First-principles data

[SG4] CuGa3P2Se2 [P-4m2]: volume = 20.7 Å³ per atom
[PBEsol] Pd2AgSn2 [P3m1]: volume = 19.1 Å³ per atom